First-principles data

amorphous InGaZnO4 (cooled at 270 K/ps), In atom (with a share of the trapped electrons; neighbours O at 2.10, 2.24 and 2.25 Å; nearest metal Zn at 3.02 Å; 3.65 Å from the defect) at interstitial H (charge -1; as a hydroxyl; nearest metals Zn at 2.2 Å, Zn at 2.3 Å, In at 2.5 Å, In at 2.6 Å and In at 2.7 Å) / r2SCAN (remark: such values missed their lab check, which had only other elements; a learned potential made the glass; metals trap two of the electrons, and in HSE06 such forms are almost never as stable as charge +1; includes a lasting rearrangement of the glass) / quadrupole coupling constant C_Q of ¹¹⁵In: -354 MHz / ηQ: 0.12